Calculated properties

VPt₈ [I4/mmm, No. 139]; GGA-PBE; calculated density 19.43 g/cm^3; signed distance to the hull of all other phases (positive above) -69 meV/atom; cohesive energy (E_coh) 5.80 eV/atom; total density of states (TDOS) at E_F 1.09 per eV per atom
IrOF₄ [C222₁, No. 20]; r2SCAN+rVV10; calculated density 6.22 g/cm^3; cohesive energy (E_coh) 3.75 eV/atom
CaNi3 [R-3m]; r²SCAN; calculated density 6.33 g/cm^3; signed distance to the hull of all other phases (positive above) -4 meV/atom; cohesive energy (E_coh) 4.13 eV/atom; total density of states (TDOS) at E_F 0.69 per eV per atom
LiPbF₃ [P6₃, No. 173]; r2SCAN+rVV10; calculated density 7.37 g/cm^3; signed distance to the hull of all other phases (positive above) 32 meV/atom; cohesive energy (E_coh) 4.28 eV/atom
SrFe₂O₄ [Ama2, No. 40]; PBE+U; calculated density 3.97 g/cm^3
Li₁₁Fe₂N₇ [P1, No. 1]; r²SCAN; calculated density 2.53 g/cm^3; signed distance to the hull of all other phases (positive above) 6 meV/atom; cohesive energy (E_coh) 3.52 eV/atom
rubidium hexafluorotantalate [R3̄, No. 148]; r²SCAN; calculated density 4.86 g/cm^3; cohesive energy (E_coh) 5.27 eV/atom
K₄CuAuBi₂ [C2/m, No. 12]; r2SCAN+rVV10; calculated density 5.17 g/cm^3; cohesive energy (E_coh) 2.48 eV/atom
Hf8B2As2Te5 [R-3m]; r2SCAN+rVV10; calculated density 10.28 g/cm^3; signed distance to the hull of all other phases (positive above) 60 meV/atom; cohesive energy (E_coh) 5.90 eV/atom; total density of states (TDOS) at E_F 0.42 per eV per atom
boron trioxide [C2, No. 5]; r²SCAN; calculated density 0.34 g/cm^3; signed distance to the hull of all other phases (positive above) 38 meV/atom; cohesive energy (E_coh) 6.69 eV/atom; vs expt.: B2O3 (amorphous): density 1.8 g/cm³; B2O3 (phase not stated): cohesive energy 754.43 kcal/mol (single crystal, atomization enthalpy at 298.15 K)
Y₂PdGe₆ [Amm2, No. 38]; r²SCAN; calculated density 6.64 g/cm^3; signed distance to the hull of all other phases (positive above) 85 meV/atom; cohesive energy (E_coh) 4.48 eV/atom; total density of states (TDOS) at E_F 0.23 per eV per atom
MgCl2 [Fm-3m]; GGA-PBE; calculated density 2.44 g/cm^3; signed distance to the hull of all other phases (positive above) 332 meV/atom; cohesive energy (E_coh) 3.03 eV/atom; vs expt.: MgCl2 (R-3m): cohesive energy 247.4 kcal/mol, or 3.576 eV per atom (298 K); MgCl2 (hexagonal, R-3m): density 2320 kg/m³ (298 K)
CsRbNb₂O₆ [Amm2, No. 38]; r2SCAN+rVV10; calculated density 5.75 g/cm^3; signed distance to the hull of all other phases (positive above) 73 meV/atom; cohesive energy (E_coh) 5.92 eV/atom
La₂Cu₉Al₈ [R3̄m, No. 166]; r²SCAN; calculated density 6.02 g/cm^3; cohesive energy (E_coh) 4.13 eV/atom; total density of states (TDOS) at E_F 0.38 per eV per atom
AsN₃S₂₀Cl₄ [P1, No. 1]; r²SCAN; calculated density 1.77 g/cm^3; signed distance to the hull of all other phases (positive above) 129 meV/atom; cohesive energy (E_coh) 2.92 eV/atom
RbMn₂Bi₂ [I4/mmm, No. 139]; r²SCAN; calculated density 6.67 g/cm^3; signed distance to the hull of all other phases (positive above) 2 meV/atom; cohesive energy (E_coh) 2.60 eV/atom; total density of states (TDOS) at E_F 0.32 per eV per atom
NiMnF4 [I41md]; r²SCAN; calculated density 4.38 g/cm^3; cohesive energy (E_coh) 4.47 eV/atom
perovskite-type GdRh₃B; r²SCAN; calculated density 10.74 g/cm^3; cohesive energy (E_coh) 6.10 eV/atom; total density of states (TDOS) at E_F 0.46 per eV per atom
WSBr [F4̄3m, No. 216]; r2SCAN+D4; calculated density 7.94 g/cm^3; signed distance to the hull of all other phases (positive above) 28 meV/atom
tetragonal spinel trimanganese tetraoxide; r2SCAN+U; calculated density 4.80 g/cm^3; signed distance to the hull of all other phases (positive above) -57 meV/atom; vs expt.: density 4.856 g/cm³ (hausmannite, natural mineral, specific gravity)
Cs₂KCd₃P₃ [P6₃/mcm, No. 193]; r²SCAN; calculated density 4.31 g/cm^3; signed distance to the hull of all other phases (positive above) 24 meV/atom; cohesive energy (E_coh) 2.18 eV/atom
Ca₃B₂O₄F₄ [C2, No. 5]; r²SCAN; calculated density 2.93 g/cm^3; signed distance to the hull of all other phases (positive above) 34 meV/atom; cohesive energy (E_coh) 6.08 eV/atom
KCu2F6 [Ima2]; r²SCAN; calculated density 3.58 g/cm^3; signed distance to the hull of all other phases (positive above) 5 meV/atom; cohesive energy (E_coh) 3.64 eV/atom; total density of states (TDOS) at E_F 0.13 per eV per atom
cadmium metaborate [Pc, No. 7]; r²SCAN; calculated density 5.04 g/cm^3; cohesive energy (E_coh) 5.73 eV/atom
Ba₂Rh₃CuP₄ [C222, No. 21]; r²SCAN; calculated density 6.48 g/cm^3; signed distance to the hull of all other phases (positive above) 40 meV/atom; cohesive energy (E_coh) 4.73 eV/atom; total density of states (TDOS) at E_F 0.63 per eV per atom
TiFeBe₄ [F4̄3m, No. 216]; r²SCAN; calculated density 4.13 g/cm^3; signed distance to the hull of all other phases (positive above) -57 meV/atom; cohesive energy (E_coh) 4.39 eV/atom; total density of states (TDOS) at E_F 0.05 per eV per atom
Ca2LuTaO6 [P21/c]; r²SCAN; calculated density 6.91 g/cm^3; signed distance to the hull of all other phases (positive above) -11 meV/atom; cohesive energy (E_coh) 6.83 eV/atom
Rb2NbVBr6 [P-3m1]; r2SCAN+U+rVV10; calculated density 4.41 g/cm^3; signed distance to the hull of all other phases (positive above) 60 meV/atom
Rh₃AlC [Pm3̄m, No. 221]; r²SCAN; calculated density 8.99 g/cm^3; signed distance to the hull of all other phases (positive above) 185 meV/atom; cohesive energy (E_coh) 5.79 eV/atom; total density of states (TDOS) at E_F 0.18 per eV per atom
WRuB₂ [Pmc2₁, No. 26]; r²SCAN; calculated density 12.69 g/cm^3; signed distance to the hull of all other phases (positive above) 138 meV/atom; cohesive energy (E_coh) 6.89 eV/atom; total density of states (TDOS) at E_F 0.54 per eV per atom
NaBeP [Pnma]; r2SCAN+rVV10; calculated density 2.39 g/cm^3; signed distance to the hull of all other phases (positive above) 122 meV/atom; cohesive energy (E_coh) 3.32 eV/atom
Mn₅Ge₃O₁₂ [R3, No. 146]; r2SCAN+rVV10; calculated density 5.56 g/cm^3; signed distance to the hull of all other phases (positive above) 11 meV/atom; cohesive energy (E_coh) 5.18 eV/atom